Computed values

Formula, Space group, Functional, Result
Cu₂SrSnSe₄, I-42m, HSE06, calculated band gap 1.04 eV
Fe₁₁Si₅, Pm-3m, PBEsol, bulk modulus 260 GPa